Calculated properties

Ru7Ga3 (space group C2/m), on the lattice of Fe7Ga3
functional: MACE-MPA-0 (machine-learned potential)
G$_{Hill}$: 96.95 GPa
Hill-averaged Young's modulus: 273.7 GPa
VRH Poisson's ratio: 0.412
speed of sound (longitudinal, polycrystalline): 7.253 km/s
aggregate shear-wave velocity V$_{S}$: 2.810 km/s
Debye temperature from elastic constants: 409.8 K

LaAu$_{2}$InO$_{4}$ (space group C2/m, #12)
functional: HSE
average nearest-neighbor distance at the 6-coordinate In site: 2.224 Å

PdPt$_{6}$Sn$_{4}$ (space group P3m1, #156)
functional: GGA-PBEsol
density of states within about 0.4 eV of the Fermi energy: 0.413 states/eV per atom

V$_{6}$Cu$_{3}$Ag (space group Amm2, #38)
functional: r²SCAN
longest Ag–X distance (X = first-shell neighbor): 3.042 Å

Ag3LaGa2O6 (space group C2/m)
functional: MGGAC
remark: doubtful
hole effective mass (harmonic mean over directions): 1.462 m_0

Ca$_{2}$Cu$_{3}$AlPb$_{4}$ (space group P$\bar{4}$m2, #115)
functional: optB88-vdW
remark: doubtful: it includes the strain energy of another functional's geometry
E$_{f}$: -0.07 eV/atom

ordered In$_{0.6}$Ga$_{0.4}$Sb (space group I$\bar{4}$m2, #119)
functional: MACE-MPA-0 (machine-learned potential)
E$_{f}$: -0.13 eV/atom

A15 vanadium-gallium (space group Pm$\bar{3}$n, #223)
functional: GGA-PBEsol
V/N: 13.2 Å^3/atom

CdO (space group Fm-3m), -2% biaxial strain in the (001) plane
functional: LDA
density of states within about 0.2 eV of the Fermi energy: 0.130 states/eV per atom
strain energy per atom: 8.248 meV per atom
average of the two in-plane principal stresses (tension taken as positive): -5.506 GPa

NiRhPdGa (space group F$\bar{4}$3m, #216)
functional: LDA
density of states within about 0.2 eV of the Fermi energy: 1.199 states/eV per atom
mean Fermi velocity ⟨v$_{F}$⟩: 1.658 10⁵ m/s
spin polarization ratio near the Fermi energy: -47.65 %
maximum atom-resolved spin moment: 0.445 μ_B

Ca$_{2}$TeF$_{2}$ (space group P$\bar{3}$m1, #164), (11$\bar{2}$0) in-plane biaxial strain of -0.5%
functional: GGA-PBEsol
remark: doubtful
hole effective mass (harmonic mean over directions): 0.593 m_0

Ba$_{2}$NiO$_{4}$ (space group Fd$\bar{3}$m, #227)
functional: GGA-PBEsol
ρ: 5.433 g cm⁻³
mean NN distance: 2.083 Å
lattice parameter a: 9.905 Å
average nearest-neighbor distance at the 6-coordinate Ba site: 2.654 Å

LuScTa$_{2}$N$_{4}$O$_{2}$ (space group Fmm2, #42)
functional: HSE
remark: doubtful: it includes the strain energy of another functional's geometry
E$_{f}$: -1.87 eV/atom

MnCoFe$_{6}$Pt$_{2}$Ni$_{6}$ (space group Cm, #8)
functional: HSE
remark: doubtful: it includes the strain energy of another functional's geometry
E$_{f}$: -0.16 eV/atom

AgCu$_{2}$BiSe$_{4}$ (space group I$\bar{4}$2m, #121)
functional: GGA-PBEsol
K$_{0}$: 63 GPa

V$_{3}$PdCu (space group I4mm, #107), (001) in-plane biaxial strain of +1.5%
functional: vdW-DF2
density of states within about 0.2 eV of the Fermi energy: 0.890 states/eV per atom